PBEsol on r²SCAN+rVV10 geometries run on MgO/CaO superlattice (rock salt, (001) orientation), 1/1 periodicity in cation planes, stress-free P4/mmm structure, pseudocubic frame with a ≤ b (remark: not checked against measurements) finished: a-axis Born effective charge averaged over the O atoms = -2.22 e, mean Born charge of oxygen in the b direction = -2.22 e, average c-axis Born charge of oxygen = -2.21 e
r²SCAN ΔSCF run on orthorhombic Hf0.5Zr0.5O2 between TiN(111) electrodes with 5.6 more O per nm², O atom (bonded to 3 Ti at 2.08 to 2.16 Å, 1 Al at 2.11 Å and 1 Hf at 2.15 Å; bonded to the added Al; 1.2 Å outside the electrode's outer plane that the polarization points towards) at Al on N's site (in the electrode's outer plane that the polarization points towards) in a stack (remark: atoms' shifts narrowly missed their lab check; one small model of the interface; the oxide has a head-to-head domain wall; includes a wider rearrangement of the stack; atoms move off their sites) finished: O 1s binding energy shift with respect to the same atom without the defect = 0.48 eV
ωB97M-V//ωB97X-D3(BJ) run on the gas-phase ion-pair formation e⁻ + HCOOH → HOCO⁺ + H⁻ + e⁻, parent molecule: formic acid (remark: not checked against measurements) finished: thermodynamic threshold energy at 0 K = 11.44 eV
ωB97M-V//r²SCAN+rVV10 run on a-HfO2 with an OH site density of 6.7 sites/nm², reaction Hthd → thd* + H* (by O-H scission; Hthd = 2,2,6,6-tetramethyl-3,5-heptanedione (enol)), in-plane cell area 2.39 nm² (remark: not checked against measurements; one patch of a glass that a learned potential made; other bonds change too) finished: ΔE_rxn (separated reactants → adsorbed products) = -1.86 eV